Compound & Symmetry & System & Theory & Remark & Result \\
\hline
uranyl metaborate & - & neutral O vacancy (V_O) (next to 1 U) in a sheet, 27-site supercell & HISS & doubtful & calculated largest energy gap near the Fermi level 2.555 eV; net μ_spin per cell 2 μB \\
Zr5C2N3 & I4/mmm & - & r²SCAN+rVV10 & - & electronic density of states near the Fermi level (within about 0.4 eV) 0.258 states/eV per atom \\
Pt3In2 & P6_3/mmc & Pt-site Ga (Ga_Pt), 1 out of 24 & hybrid DFT (HSE06) & doubtful: it includes the strain energy of another functional's geometry & ΔE_sub 0.56 eV \\
LaTaO4 & Cmc21 & (110) surface, 11.4 Å film & hybrid DFT (HSE06) & - & calculated lowest direct band-gap energy E_dir 5.629 eV \\